DFT results

Within DFT-r2SCAN, W_Ru at the Σ5 (210)[001] STGB of CsCl-type RuAl (most compressed Ru substitutional site, solute coverage 1/1.19 nm⁻²) (remark: not checked against measurements) is found to have a segregation energy relative to a substitutional site in bulk RuAl (negative = favorable segregation) of 0.16 eV.
Ru substitution for Al at the coincidence-lattice interface between RuAl(110) and O-terminated α-quartz SiO2(0001) (one antisite atom per 1.26 nm², 10:6 coincidence of surface cells, 0° rotation, SiO2 strained by 1.1% and -1%) was studied in DFT-r2SCAN (remark: not checked against measurements; an idealized interface, with no sites tried inside the SiO2; the partner has distorted; the host has moments that may be an artifact; the interface was relaxed in a higher electronic state), where its energy of the solute at its most stable segregation site minus that on a substitutional site in bulk RuAl equals 0.01 eV.
W_Ru substitutional defect at the coincidence-site interface of RuAl(110) and Ta-terminated WC-structured TaN(0001) (1.51 nm² of interface per solute atom, surface cell ratio 6:10, relative rotation 24.7°, residual TaN strain 1.6% / -0.5%) was studied in DFT-PBEsol (remark: not checked against measurements; an idealized interface, with no sites tried inside the TaN), where its energy of the solute at its most stable segregation site minus that on a substitutional site in bulk RuAl equals -0.11 eV.